First-principles data

ωB97M-V/SMD//B3LYP-D4 predicts that the aqueous cleavage of the Si-O bond of SiF2-O in the ring SiF2O(SiH2O)2 (a cluster model of strained SiO2) by water (+3 explicit H2O, pure H2O, associative) (remark: this method missed its lab check) has a Gibbs energy barrier at 25 °C (largest rise from the reactants or any minimum reached first) of 36.3 kJ/mol and a log10 of the Eyring rate per bond in s⁻¹ (25 °C, in pure water) of 6.4. TASK on r2SCAN geometries predicts that the (110) antiphase boundary in CdSe (F-43m) (after in-plane rigid-body translation from the ideal structure, repeat period 30 Å) (remark: not checked against measurements) has a calculated band gap without the fault of 2.027 eV.